First-principles data

When a (010)-oriented surface of SrCaNi4As4 [No. 12] (4.1 Å thick) is calculated with DFT-PBEsol, the average nearest-neighbor distance is 2.392 Å, the geometric slab thickness excluding atomic radii is 2.567 Å and the smallest interatomic separation is 2.286 Å.
We ran DFT-PBEsol on a (110)-oriented surface of PbBi [No. 123] (4.9 Å thick) and found that its average nearest-neighbor distance is 3.188 Å, its geometric slab thickness excluding atomic radii is 2.158 Å and its smallest interatomic separation is 3.118 Å.
We ran DFT-PBEsol on a (11-20)-oriented surface of Si3CGe2 [No. 156] (7.3 Å thick) and found that its average nearest-neighbor distance is 2.142 Å, its geometric slab thickness excluding atomic radii is 6.843 Å and its smallest interatomic separation is 1.822 Å.
When the (100) surface of PdSe2 [Pa-3] (6.2 Å film) is calculated with DFT-PBEsol, the average nearest-neighbor distance is 2.464 Å, the geometric slab thickness excluding atomic radii is 4.631 Å and the smallest interatomic separation is 2.438 Å.
When a (11-20)-oriented surface of HfTiVN3 [No. 156] (9.2 Å thick) is calculated with DFT-PBE (remark: doubtful), the average nearest-neighbor distance is 2.031 Å, the geometric slab thickness excluding atomic radii is 7.818 Å and the smallest interatomic separation is 1.885 Å.
When the (110) surface of ZrOs [Pm-3m] (13.9 Å film) is calculated with DFT-PBE, the average nearest-neighbor distance is 2.781 Å, the geometric slab thickness excluding atomic radii is 11.70 Å and the smallest interatomic separation is 2.673 Å.
When a (110)-oriented surface of ordered Mg0.75Zn0.25O [No. 123] (6.4 Å thick) is calculated with DFT-PBE, the average nearest-neighbor distance is 2.115 Å, the geometric slab thickness excluding atomic radii is 4.436 Å and the smallest interatomic separation is 2.090 Å.
We ran DFT-PBEsol on a (11-20)-oriented slab of aluminum diboride (AlB2) (thickness of about 8 Å, with substitution of the outermost Al by W) and found that its average nearest-neighbor distance is 1.925 Å, its vertical height h between the lowest and highest atoms is 6.166 Å and its substituent–host nearest-neighbor distance in the film is 2.312 Å.
When the (11-20) surface of NiFe [R-3m] (6.2 Å film) is calculated with DFT-PBEsol, the average nearest-neighbor distance is 2.404 Å, the geometric slab thickness excluding atomic radii is 4.913 Å and the smallest interatomic separation is 2.360 Å.
We ran DFT-PBEsol on the (110) surface of ReTe2 [Pa-3] (6.9 Å film) and found that its average nearest-neighbor distance is 2.582 Å, its geometric slab thickness excluding atomic radii is 6.592 Å and its smallest interatomic separation is 2.518 Å.
We ran DFT-PBE on a (11-20)-oriented surface of CaHfNP [No. 160] (5.3 Å thick) and found that its average nearest-neighbor distance is 2.262 Å, its geometric slab thickness excluding atomic radii is 5.022 Å and its smallest interatomic separation is 2.062 Å.
When a (11-20)-oriented surface of α-titanium (5.9 Å thick) is calculated with DFT-PBE, the average nearest-neighbor distance is 2.733 Å, the geometric slab thickness excluding atomic radii is 4.157 Å and the smallest interatomic separation is 2.733 Å.
When a (100)-oriented surface of CoNiSi4 [No. 12] (6.2 Å thick) is calculated with DFT-PBEsol, the average nearest-neighbor distance is 2.271 Å, the geometric slab thickness excluding atomic radii is 4.419 Å and the smallest interatomic separation is 2.247 Å.
We ran DFT-PBE on a (100) film of NiSi (about 10 Å thick, with Al for the outermost Si) and found that its average nearest-neighbor distance is 2.300 Å, its vertical height h between the lowest and highest atoms is 9.507 Å and its substituent–host nearest-neighbor distance in the film is 2.360 Å.
We ran DFT-PBEsol on a (100)-oriented surface of ordered Ta0.5Nb0.5P [No. 44] (5.0 Å thick) and found that its average nearest-neighbor distance is 2.441 Å, its geometric slab thickness excluding atomic radii is 3.301 Å and its smallest interatomic separation is 2.356 Å.
We ran DFT-PBEsol on the (100) surface of IrPd2NiGe2 [P4/nmm] (7.4 Å film) and found that its average nearest-neighbor distance is 2.418 Å, its geometric slab thickness excluding atomic radii is 5.901 Å and its smallest interatomic separation is 2.318 Å.
When a (110)-oriented surface of rock-salt barium telluride (5.0 Å thick) is calculated with DFT-PBE, the average nearest-neighbor distance is 3.324 Å, the geometric slab thickness excluding atomic radii is 2.482 Å and the smallest interatomic separation is 3.324 Å.
When a (010)-oriented surface of PdNiGeSi [No. 31] (11.4 Å thick) is calculated with DFT-PBE, the average nearest-neighbor distance is 2.384 Å, the geometric slab thickness excluding atomic radii is 10.61 Å and the smallest interatomic separation is 2.292 Å.
We ran PBE+D3(BJ) on a two-dimensional structure of InSbSeTe2 [No. 160] (2-layer) and found that its average nearest-neighbor distance is 2.895 Å, its vertical height h between the lowest and highest atoms is 16.68 Å and its mean interlayer d-spacing is 9.669 Å.
We ran PBE+D3(BJ) on a two-dimensional structure of Y2BNBr2 [No. 8] (1L) and found that its average nearest-neighbor distance is 2.192 Å, its vertical height h between the lowest and highest atoms is 6.755 Å, its unit-cell parameter a is 3.762 Å and its lattice parameter b is 6.955 Å.
We ran DFT-r2SCAN on a (010)-oriented surface of yttrium niobate (YNbO4) [No. 44] (13.2 Å thick) and found that its average nearest-neighbor distance is 1.935 Å, its geometric slab thickness excluding atomic radii is 12.02 Å and its smallest interatomic separation is 1.713 Å.
When a sheet of Bi4Sb2Te9 [Cm] (2 layers) is calculated with PBE+D3(BJ), the average nearest-neighbor distance is 3.058 Å, the vertical height h between the lowest and highest atoms is 17.70 Å and the mean interlayer d-spacing is 10.14 Å.
We ran DFT-PBE on a (11-20)-oriented surface of HfNbAlC [No. 164] (6.4 Å thick) and found that its average nearest-neighbor distance is 2.273 Å, its geometric slab thickness excluding atomic radii is 4.851 Å and its smallest interatomic separation is 2.068 Å.
We ran DFT-PBEsol on the (11-20) surface of In2CS [P3m1] (5.7 Å film) and found that its average nearest-neighbor distance is 2.237 Å, its geometric slab thickness excluding atomic radii is 4.084 Å and its smallest interatomic separation is 2.101 Å.